Calculations on orthorhombic InO6TlZr2 [Amm2] with HSE06@PBE yield a calculated electronic band gap of 1.81 eV. With rSCAN, we obtain for monoclinic F5Mo2 [C2/c] a calculated electronic band gap of 0.00 eV. With LDA, we obtain for tetragonal HfO4Zr [I-4m2] a calculated electronic band gap of 4.08 eV. Calculations on trigonal S4Se2Sn3 [P-3m1] (biaxially strained by +0.75% in the (0001) plane) with PBE+D3(BJ) yield a calculated electronic band gap of 0.80 eV.